Q: What does r²SCAN give for LiPbF3(11-20) (#161)?
A: The specific surface energy is 0.5 J/m2.

Task: estimate the RPBE result for Ni5B2(31-1) (#15) (ISPIN = 1).
Answer: specific surface energy 2.2 J/m2

Task: estimate the rev-vdW-DF2 result for NbTe3(10-1) (#11).
Answer: specific surface energy 0.1 J/m2

Task: estimate the r²SCAN result for PbCu16Cd7Si8Se24S8(11-2) (#8).
Answer: specific surface energy 0.5 J/m2

Q: What does r²SCAN give for Mn10Pb3Sn3(10-11) (#189) (remark: perhaps lowered by a distortion)?
A: The specific surface energy is 0.6 J/m2.

Q: What does r²SCAN give for TbRhAs(101) (#62)?
A: The specific surface energy is 1.1 J/m2.

Q: What does r²SCAN give for Sr3Ta2O8(110) (#15)?
A: The specific surface energy is 0.6 J/m2.

Q: What does r²SCAN give for InGa7Al24N32(100) (#8)?
A: The specific surface energy is 2.1 J/m2.

Q: What does r2SCAN+rVV10 give for the (10-14) surface of PbInTe2 (R-3m)?
A: The specific surface energy is 0.4 J/m2.

Q: What does r²SCAN give for Nb2Mn3Ir(0001) (#194)?
A: The specific surface energy is 2.5 J/m2.

Q: What does r²SCAN give for Ta2Fe7(100) (#69)?
A: The specific surface energy is 2.7 J/m2.

Task: estimate the r2SCAN+rVV10 result for AlSe(0001) (#160).
Answer: specific surface energy 0.1 J/m2

Task: estimate the r²SCAN result for the (2-1-12) surface of Nb10Ge7 (P-31m).
Answer: specific surface energy 1.8 J/m2

Q: What does r²SCAN give for Ta3MnFe8(10-10) (#156)?
A: The specific surface energy is 2.8 J/m2.

Task: estimate the r²SCAN result for La2W19O57(011) (#2).
Answer: specific surface energy 1.0 J/m2

Q: What does r2SCAN+rVV10 give for YRh3(11-20) (#194)?
A: The specific surface energy is 2.3 J/m2.

Task: estimate the r²SCAN result for the (001) surface of CuAu (Imma).
Answer: specific surface energy 1.3 J/m2

Q: What does r²SCAN give for KAu3Sn3(011) (#59)?
A: The specific surface energy is 0.5 J/m2.

Q: What does r2SCAN+rVV10 give for SrSc2Te4(111) (#62)?
A: The specific surface energy is 0.7 J/m2.

Q: What does RPBE give for MnP-type PdGe(011) (#62)?
A: The specific surface energy is 0.7 J/m2.

Q: What does r²SCAN give for Cu8Ga7AlO16(010) (#12)?
A: The specific surface energy is 1.1 J/m2.

Task: estimate the r²SCAN result for ZnSnBi2(110) (#122).
Answer: specific surface energy 0.4 J/m2

Q: What does r²SCAN give for Ca4MgCu(100) (#216)?
A: The specific surface energy is 0.6 J/m2.

Task: estimate the r²SCAN result for Ba24MnSn7O40(112) (#82).
Answer: specific surface energy 0.6 J/m2

Task: estimate the r²SCAN result for Ba2SiSe2S2(011) (#11).
Answer: specific surface energy 0.3 J/m2

Task: estimate the r²SCAN result for MnSc8Al7F48(011) (#2).
Answer: specific surface energy 0.7 J/m2

Q: What does r²SCAN give for Li4Sn3Se8(02-21) (#166)?
A: The specific surface energy is 0.3 J/m2.

Q: What does r2SCAN+rVV10 give for Hg2GeTe4(100) (#121)?
A: The specific surface energy is 0.3 J/m2.

Task: estimate the r²SCAN result for Cd3ZnO4(110) (#31).
Answer: specific surface energy 1.0 J/m2

Task: estimate the r2SCAN+rVV10 result for the (001) surface of CuInI4 (I-4).
Answer: specific surface energy 0.2 J/m2

Q: What does r²SCAN give for La3Ni2B2N3(001) (#139) (ISPIN = 1)?
A: The specific surface energy is 0.9 J/m2.

Q: What does r2SCAN+rVV10 give for Rb2AgVSe4(012) (#70)?
A: The specific surface energy is 0.3 J/m2.